Computed values

Compound  Symmetry  System  Method  Remark  Result
Ba4As2Te  P-4  -  r²SCAN+rVV10  -  ρ 5.35 g/cc; E_compound − E_competing phases -41 meV per atom; E_coh per atom 4.12 eV atom⁻¹
Sc2SnO4  C2/c  -  r²SCAN+rVV10  -  heat of formation -3.2 eV atom⁻¹
Mg3HfO5  P21/c  -  DFT-r2SCAN  -  net magnetization 0.0 μB/atom
Ba4Mn2TaSbO11F  Cm  -  DFT-r2SCAN  not an altermagnet  degree of spin polarisation of a current flowing in the best direction 0.00 %; maximum altermagnetic splitting ΔE_max 0.00 eV; mean altermagnetic spin-splitting energy ⟨ΔE⟩ 0.000 eV
Mn2CrTe3  Ibam  (100) facet  DFT-r2SCAN  -  surface formation energy 0.2 J/m²
Ba2AsN3  Cmcm  -  DFT-r2SCAN  -  ρ 5.76 g/cc; E_compound − E_competing phases 212 meV per atom; E_coh per atom 4.12 eV atom⁻¹
Co3Pd3GeSi2  P-62m  (21-31) surface  DFT-r2SCAN  -  surface formation energy 1.5 J/m²
CuP3  P-4m2  spin-paired calculation  r²SCAN+rVV10  -  ρ 3.81 g/cc; E_coh per atom 3.70 eV atom⁻¹; D(E_F) 0.339 per eV per atom